Q: What does DD-RSH-CAM give for beryllium incorporated on the zirconium sublattice in tetragonal zirconia?
A: The closest beryllium–oxygen distance, charge state +2 is 1.60 angstrom and the Be off-site displacement, q = +2 is 0.69 angstrom.

Task: estimate the r2SCAN result for Ga-site Sn with added H close to the a-HfO₂/a-InGaZnO₄ interface (in the amorphous InGaZnO₄, 1.2 Å away from interface 1) (remark: one site in one model; one charge is only metastable; the glass itself may hold the carrier; includes a wider rearrangement of the stack; the same calculation in HSE06 missed its lab check).
Answer: ε(+1/0) − E_VBM, a-InGaZnO₄ 1.59 eV

Task: estimate the r2SCAN on r2SCAN+rVV10 geometries result for an N atom (in ClH2NOV; bonded to 2 H and V; donating an H bond to O) of the adsorbed product of the step O-VOCl2* + NH3 → O-VOCl(NH2)* + HCl (earlier: VOCl3 binds at O-H and loses Cl as HCl) on α-cristobalite SiO₂(101) surface with 4.9 single silanol groups per nm² (θ = 0.61 nm⁻²) (remark: the product may have lower forms).
Answer: Bader atomic charge q(N) in the electronic ground state -1.27 e, final-state partial charge on N from Bader analysis, including the charge of the core hole -1.25 e and adsorbate Bader electron gain in the core-hole state (overstates charge transfer) 0.21

Task: estimate the HISS + one-dimensional multiphonon theory with HSE06 coupling result for Ge on Si's site next to interstitial Si in diamond cubic Si in Fd-3m (net spin 0 μB at charge +2 and 1 μB at charge +1) (remark: one charge is never the lowest (negative U); the carrier changes its orbital on the way; such values missed their lab check badly, and real capture can be far faster).
Answer: direct MPE hole capture cross section at room temperature (initial charge +1) 1.1e-18 cm²

Q: What does r2SCAN+rVV10 give for a surface Mo atom (bonded to 2 H and 10 Mo; level with the adsorbate-free surface's top heavy atom) beside reacted SiH3 (split into SiH (on Mo) and 2 × H (on Mo)) on bare (110)-oriented molybdenum surface (θ = 0.89 nm⁻²) (remark: other products may be lower)?
A: The distance from Mo to its nearest bonded H neighbour is 1.94 angstrom, the longest Mo-H bond distance is 2.04 angstrom, the smallest bonded Mo–Mo distance is 2.67 angstrom and the largest bond length d(Mo–Mo) is 3.17 angstrom.

Task: estimate the harmonic transition-state theory on rev-vdW-DF2 result for the reaction CoCp(CO)2* → CoCp(CO)* + CO* on Si-terminated CoSi2(111) precovered with 2.7 N(CH3)2 per nm² (A = 1.49 nm²) (remark: this method missed its lab check on clean surfaces' barriers; may be too fast, as any rise to the separated fragments isn't counted).
Answer: decadic logarithm of the forward rate coefficient in s⁻¹ at 200 °C 8.1, decadic logarithm of the forward rate coefficient in s⁻¹ at 300 °C 9.0, decadic logarithm of the forward rate coefficient in s⁻¹ at 400 °C 9.6 and log10(s_r) at 300 °C, with s_r the reactive sticking coefficient without blocking by the layer -0.1

Q: What does HSE06 give for substitutional platinum in Ge (germanium) (ground-state structure at each charge state q)?
A: The relaxation volume at charge +1, Fermi level at the top of the valence band is -0.8 Å^3, the V_rel (q = +1, E_F = CBM) is 7.3 Å^3, the lower bound over defect orientations of the formation energy change per unit tensile biaxial strain in the (001) plane, charge +1, Fermi level at VBM is -31 meV/%, the (dE_f/dε_∥)_max over orientations, (001) biaxial strain, tension positive, q = +1, E_F = E_VBM is 52 meV/%, the dE_f/dε for uniaxial stress ∥ [110] (ε > 0 in tension, q = +1, E_F = E_VBM, min. over orientations) is -50 meV/% and the formation energy change per unit tensile strain under [110] uniaxial stress, highest value over orientations, q = +1, E_F at the valence band maximum is 25 meV/%.

Task: estimate the LC-ωPBE-D3(BJ)/SMD//B3LYP-D4 with no outer waters result for the reaction [Fe(C₆H₄O₂)(H₂O)₄] + C₆H₄O₂²⁻ ⇌ [Fe(C₆H₄O₂)₂]²⁻ + 4 H₂O in aqueous solution (ligand, in any protonation state: catecholate) (remark: the same calculation in ωB97M-V/SMD missed its lab check; the method's mean absolute error on like measurements is 10.4 log units).
Answer: log K for binding at 25 °C 21.7

Task: estimate the result of a mean-field microkinetic model on RPBE//rev-vdW-DF2 (worse than guessing on published processes) for thermal ALD of W on W(110) from WCl6, then chd (doses: 10 Pa for 2 s then 100 Pa for 10 s, with 5 s purges, chd: 1,3-cyclohexadiene) (remark: this model missed its lab check; etching; that may be false, as this functional puts deposition too far uphill; etching may be this functional's error).
Answer: net GPC (W, 400 °C) -0.28 atoms/nm²

Task: estimate the r2SCAN result for H diffusion along the coincidence interface of Mo(110) with β-Si3N4(0001) (matched at 15:2 surface cells, rotated by 19.5°, Si3N4 strained by 3.6% and 1.5%) (remark: this method missed its lab check; an idealized interface).
Answer: diffusion barrier of interstitial H along [-111] 1.17 eV and diffusion barrier of interstitial H along [1-12] 0.87 eV

Q: What does r2SCAN give for solute Re atoms in ZrB₂ (zirconium diboride) in P6/mmm (Δμ_i ≤ 0 and vacancy E_f ≥ 0 as the only bounds on the rich limits, no limits from other compounds) (remark: not checked against measurements; may not be converged with the cell's size; this route is in doubt)?
A: The equilibrium interstitial diffusion activation energy Q in the Zr-rich limit, measured from its lowest-energy site is 9.61 eV and the equilibrium interstitial diffusion activation energy Q in the B-rich limit, measured from its lowest-energy site is 12.81 eV.

Q: What does r2SCAN+rVV10 give for a bilayer of MoSiGeN4 (N-Ge-N-Mo-N-Si-N from the bottom) on MoSiGeN4 (N-Si-N-Mo-N-Ge-N from the bottom) in AbBcBbA CbBaBbC stacking (sites labeled bottom to top, uppercase for anions and lowercase for cations) (remark: not checked against measurements)?
A: The energy relative to AbBcBbA BaAcAaB stacking is 37.37 meV per unit cell, the distance from the top atomic plane of the lower layer to the bottom atomic plane of the upper layer is 2.943 angstrom, the interlayer C-mode frequency (rigid-layer approximation) is 11.9 cm^-1 and the rigid-layer breathing mode frequency is 29.7 cm^-1.